Simulation summary

Compound  Case  Method  Remark  Transition level above valence band of monolayer WS2 (+1/0) [eV]  Transition level below conduction band of monolayer WS2 (+1/0) [eV]  Transition level above valence band of amorphous HfO2 (+1/0) [eV]  Transition level below conduction band of amorphous HfO2 (+1/0) [eV]  Transition level above valence band of monolayer WS2 (+1/-1) [eV]  Transition level below conduction band of monolayer WS2 (+1/-1) [eV]
interstitial H atom close to the interface of amorphous HfO2 with single-layer WS2  0.4 Å into monolayer WS2 from interface 2, bonded to 1 O in charge state +1 and to 1 Hf in charge state -1  HSE06+D3(BJ)  one site in one model; one charge is only metastable; this method missed its lab check  4.21  -2.14  5.56  0.00  2.79  -0.72